First-principles data

- Tl3ScSb2S6 (C2/m): r²SCAN+rVV10 shifted to the HSE06 gap calculated absorption onset relative to the band gap 0.39 eV, optical absorption edge at 10 μm⁻¹ (direct transitions only) 2.05 eV, direct optical absorption coefficient α at λ = 589 nm 13 per μm, theoretical maximum power conversion efficiency of a 0.5 μm thick solar cell from direct absorption 21.7 %